crystal; functional; remark; enthalpy of activation at 298 K (one step) [kJ mol⁻¹]; ΔG^‡ for one step at 298 K, 1 bar [kJ mol⁻¹]; ΔG^‡ for one step at 500 K, 1 bar [kJ mol⁻¹]; ΔG^‡ for one step at 700 K, 1 bar [kJ mol⁻¹]
gas-phase reaction WO2(OiPr)2 → WO2(OH)(OiPr) + propene; ωB97M-V//PBE0-D3(BJ); not checked against measurements; 209.2; 205; 203; 200